Simulation summary

tetragonal GeO2, Pt_{Ge} defect, charge +1, spin 1/2, about D2h symmetry, nucleus: Ge with 6 O at 1.85 to 1.92 Å, 3.48 Å from the atom with the most spin, mean of 4 alike; PBEsol on HSE06 geometries; quadrupole coupling eQVzz/h of ⁷³Ge 14.1 MHz; net spin on the atom (in its Voronoi cell) -0.001 electrons